{"compound": "In2TeS", "space_group": "Ima2", "method": "PET-MAD-S 1.6 (machine-learned potential)", "remark": "doubtful: the cell and its end members may not have kept one structure", "energy of mixing ΔE_mix (reference states: InTe and InS, both in space group I4/mcm) [meV per atom]": 26.68}
{"compound": "In₄Te₃S", "space_group": "Fmm2, no. 42", "method": "HISS", "remark": "doubtful: the cell and its end members may not have kept one structure", "energy of mixing ΔE_mix (reference states: InTe and InS, both in space group I4/mcm) [meV per atom]": 17.86}